Calculated properties

Q: What does r2SCAN+rVV10 give for the reaction O-H* + SiMe4 → O-SiMe3* + CH4 (first ligand exchange) on hydroxylated α-phase Al2O3(0001) at 15.3 bridging OH per nm² (lateral cell size 1.37 nm²)?
A: The theoretical gap of the thin slab with its surface states (before the step) is 4.97 eV and the theoretical gap of the thin slab with its surface states (after the step, with any gaseous product gone) is 3.96 eV.

Q: What does HSE06-D3(BJ)//r2SCAN+rVV10 give for the etch step (*Ge)GeHF2 + H2O(g) → *GeH + GeHF2(OH)(g) (H2O breaking the last Ge-Ge back bond) on H-terminated Ge(111) (one H per surface Ge atom) (1.25 nm² slab model) (remark: its k-points omit Γ, so the gap may be too wide)?
A: The theoretical gap of the thin slab with its surface states (before the step) is 1.82 eV, the highest occupied level of the slab (before the step, relative to vacuum) is -5.27 eV, the lowest unoccupied level of the slab (before the step, relative to vacuum) is -3.45 eV, the theoretical gap of the thin slab with its surface states (at the transition state) is 1.79 eV, the theoretical gap of the thin slab with its surface states (after the step, with any gaseous product gone) is 1.82 eV and the highest occupied level of the slab (after the step, with any gaseous product gone, relative to vacuum) is -4.87 eV.

Q: What does HSE06-D3(BJ)//r2SCAN+rVV10 give for the etch step (*O)SiF3 + HCOOH(g) → *OH + SiF3(OCHO)(g) (HCOOH breaking the last Si-O back bond; once the site has reacted with 2 HF) on α-cristobalite SiO2(101) with 4.9 single silanols per nm² (1.63 nm² cell)?
A: The theoretical gap of the thin slab with its surface states (before the step) is 7.73 eV, the highest occupied level of the slab (before the step, relative to vacuum) is -9.20 eV, the lowest unoccupied level of the slab (before the step, relative to vacuum) is -1.47 eV, the theoretical gap of the thin slab with its surface states (after the step, with any gaseous product gone) is 7.49 eV, the highest occupied level of the slab (after the step, with any gaseous product gone, relative to vacuum) is -8.87 eV and the lowest unoccupied level of the slab (after the step, with any gaseous product gone, relative to vacuum) is -1.38 eV.